amorphous InGaZnO4 of low density (5.53 g/cm³), O atom (neighbours Ga at 1.85 Å (which has 3 O), Zn at 1.94 Å (4 O), In at 2.12 Å (6 O); 2.89 Å from the defect) at an O vacancy (charge 0; the missing O was bonded to 1 In, 1 Ga and 1 Zn; nearest metals Ga at 1.6 Å, In at 1.8 Å, Zn at 1.9 Å, Zn at 3.1 Å and Zn at 3.1 Å) by HSE06 ΔSCF on r²SCAN geometries (remark: not checked against measurements; a learned potential made the glass; includes a lasting rearrangement of the glass) -> oxygen 1s core-level binding energy minus its mean value in the film without defects -0.40 eV
H atom transfer from adsorbed SiH₂F to the Si-terminated (112) surface of tetragonal WSi₂, leaving SiHF* by rev-vdW-DF2 (remark: this method missed its lab check) -> energy barrier for the surface reaction from the adsorbed initial state 0.51 eV
W–O bond cleavage in WO₂(OH)-OWO₂OH (a cluster model of WO₃) by aqueous NH₂OH attacking through its O atom, 3 further explicit waters, etchant at 1 mol/L, an alternative to the lowest path found, a path on which the metal first binds the new group by LC-ωPBE-D3(BJ)/SMD//B3LYP-D4 (remark: this method missed its lab check; the metal has fewer neighbors than in many solids, so may react far more easily than its film; the metal may hold too few waters; ωB97M-V's barriers on metals are below measured ones; forms with a further bridge, which can be much lower, were left out) -> Gibbs free energy barrier at 25 °C (largest rise from the reactants or any preceding minimum) 79.8 kJ mol⁻¹
polar o-phase (Pca21) ZrO₂ (001) film with 6 layers of metal ions and vacuum on both sides, polar axis c, with 1 H2O taken up on each face and 1 × (H⁺ taken off on the positive face and H⁺ added on the negative face) per 27 Å² cell by r²SCAN+rVV10 (remark: not checked against measurements) -> layer-averaged bond length for cation layer 1 (layer 1 at the positive polar face) 2.094 Å, layer-averaged bond length for cation layer 2 (layer 1 at the positive polar face) 2.152 Å, layer-averaged bond length for cation layer 3 (layer 1 at the positive polar face) 2.149 Å, layer-averaged bond length for cation layer 4 (layer 1 at the positive polar face) 2.149 Å, layer-averaged bond length for cation layer 5 (layer 1 at the positive polar face) 2.149 Å, layer-averaged bond length for cation layer 6 (layer 1 at the positive polar face) 2.129 Å
gaseous MoCp(NH2)2⁻, anion of: diamido(cyclopentadienyl)molybdenum by ωB97M-V//ωB97X-D3(BJ) (remark: a ground state's spin is unsure) -> spin multiplicity of the ground state 3
the gas-phase reaction SiMe2(OMe)2 + NH3 → SiMe2(NH2)(OMe) + MeOH by r²SCAN-D4//PBE0-D3(BJ) (remark: not checked against measurements; the barrier from the reactants' complex may be much higher) -> HTS − ΣH(separated reactants) at 298 K, one step 119.1 kJ mol⁻¹
second intermediate in the aqueous cleavage of the Si-O bond of Si(OSiH3)F2-OSiH3 (a cluster model of SiO2) by water (helped by H2SO4), 3 further explicit waters, etchant at 1 mol/L, its parts already together, associative path; at this point: adduct by B3LYP-D4/C-PCM -> Si–O distance to the leaving group 1.896 Å
germanium (Ge) (Fd-3m), under a constant hydrostatic pressure of 8 GPa, in shear on (111) along [11-2], other stresses relaxed, stress and strain counted from the hydrostatic state by DFT (r2SCAN) -> strain along the plane normal under 21% shear 0.2 %, strain along the plane normal under 24.5% shear 0.0 %, strain along the plane normal under 28% shear -0.1 %